Simulation summary

When orthorhombic Zn(OH)2 (zinc(II) hydroxide) [P212121] is calculated with r2SCAN meta-GGA, the hole mass (along b) is 2.4 m_e, the hole mass (along c) is 3.2 m_e and the hole mass (along a) is 7.7 m_e.